Calculated properties

GdPtHgCd (F-43m) by PBEsol+U => N(E) within ~0.2 eV of E<sub>F</sub> 0.546 states/eV per atom, Fermi-surface average of v<sub>F</sub> 7.147 10⁵ m/s, DOS spin polarization near E<sub>F</sub> 5.68 %, highest spin moment of any atom 7.086 Bohr magnetons
AuTlCl<sub>4</sub> (C2/m) by RPBE (remark: doubtful) => N(E) within ~0.2 eV of E<sub>F</sub> 0.337 states/eV per atom
TlAuS<sub>2</sub> (P6<sub>3</sub>/mmc) by r²SCAN => N(E) within ~0.2 eV of E<sub>F</sub> 0.691 states/eV per atom
Al<sub>3</sub>Sn (I4/mmm) by AM05 => N(E) within ~0.2 eV of E<sub>F</sub> 0.434 states/eV per atom
SiSn (P3m1), +3% biaxial strain in the (0001) plane, other dimensions held by GGA-PBE => N(E) within ~0.2 eV of E<sub>F</sub> 0.138 states/eV per atom, ΔE vs. the undeformed cell 16.59 meV atom⁻¹, mean biaxial stress (tension positive) 3.047 GPa
D022 TaAl<sub>3</sub> (I4/mmm) by DFT-LDA => N(E) within ~0.2 eV of E<sub>F</sub> 0.149 states/eV per atom
LiLaIn6 (P4/mmm), +2% uniaxial strain along [110] by RPBE => N(E) within ~0.2 eV of E<sub>F</sub> 0.476 states/eV per atom
Mg<sub>4</sub>GaSb (R-3m) by optB88-vdW => N(E) within ~0.2 eV of E<sub>F</sub> 0.178 states/eV per atom
ReSSe, sheet, on the lattice of WSSe by GGA-PBE => N(E) within ~0.2 eV of E<sub>F</sub> 1.238 states/eV per atom
SrNaInHg (P4/nmm) by r²SCAN => N(E) within ~0.2 eV of E<sub>F</sub> 0.569 states/eV per atom
PdNiSi<sub>2</sub> (Pmc2<sub>1</sub>), -0.8% uniaxial strain along [100] by GGA-PBEsol => N(E) within ~0.2 eV of E<sub>F</sub> 0.280 states/eV per atom, uniaxial tensile stress (negative in compression) -0.773 GPa
TaSnSe4, sheet, +3% uniaxial strain along a shortest lattice vector by PW91 => N(E) within ~0.2 eV of E<sub>F</sub> 0.448 states/eV per atom
GeGa<sub>2</sub>Te<sub>4</sub> (R-3m), +2.4% biaxial strain in the (0001) plane, other dimensions held by r²SCAN+rVV10 => N(E) within ~0.2 eV of E<sub>F</sub> 0.338 states/eV per atom
Ba<sub>2</sub>GaSbO<sub>6</sub> (P4/mmm) by WC (remark: doubtful) => N(E) within ~0.2 eV of E<sub>F</sub> 0.033 states/eV per atom
RhNiAl<sub>2</sub> (P4/mmm), -1.2% uniaxial strain along [001] by r²SCAN => N(E) within ~0.2 eV of E<sub>F</sub> 0.433 states/eV per atom, Fermi-surface average of v<sub>F</sub> 4.459 10⁵ m/s
AgIn<sub>2</sub>Sn<sub>2</sub> (I4/mmm) by GGA-PBEsol => N(E) within ~0.2 eV of E<sub>F</sub> 0.411 states/eV per atom